Simulation summary

When tetragonal Mn2TiO6 (P4_2/mnm, tetragonal) (temperature: 300) is calculated with Boltzmann equation in r²SCAN+U (remark: without scattering by spins), the average lattice thermal conductivity at 300 K from the Boltzmann transport equation with r2SCAN+U is 25.29 W/m-K, the smallest principal value of the lattice thermal conductivity tensor at 300 K from the Boltzmann transport equation with r²SCAN+U is 21.20 W/m-K and the ratio of κ_ph along the most conductive direction to that along the least conductive (300 K, Boltzmann equation, r²SCAN+U) is 1.58.
We ran Boltzmann equation in r²SCAN+U+rVV10 on V2O5 (C2/m) (temperature: 300) and found that its average lattice thermal conductivity at 300 K from the Boltzmann transport equation with r2SCAN+U is 7.30 W/m-K, its lattice thermal conductivity κ_l along the lowest-conductivity direction at 300 K, calculated using r²SCAN+U with a dispersion correction is 3.93 W/m-K, its ratio of κ_ph along the most conductive direction to that along the least conductive (300 K, Boltzmann equation, r²SCAN+U) is 2.89, its vdW-corrected r2SCAN+U average fractional phonon linewidth at 300 K is 2.5 % and its coherence fraction κ_C/κ_L at 300 K (r2SCAN+U, BTE) is 4.20 %. In the lab, V2O5 (Pmmn) shows a thermal conductivity of 4.4 W/(m K) (298 K).